Calculated properties

Within DFT-PBEsol, monoclinic Zn$_2$SnSe$_3$S [Cm, No. 8] is found to have a bulk modulus of 36 GPa. Within DFT-r2SCAN, MoRuRhPt [Pmmm] is found to have a density of states within about 0.2 eV of the Fermi level of 0.899 states/eV per atom, a mean Fermi velocity of 4.143 10⁵ m/s, a Drude plasma energy (mean over directions) of 6.083 eV and a resistivity times mean free path, ρλ (mean over directions) of 6.950 10⁻¹⁶ Ω m². rhombohedral ordered Sn$_{2.5}$Si$_{0.5}$Pb$_2$ [R3m, No. 160] was studied in PBEsol+D3(BJ), where its density of states within about 0.2 eV of the Fermi level equals 0.194 states/eV per atom. monoclinic Te$_4$Sb$_3$AsCl$_4$ [Cm, No. 8] was studied in PET-MAD-S 1.6+D3(BJ) (machine-learned potential), where its volume equals 31.9 Å³ per atom.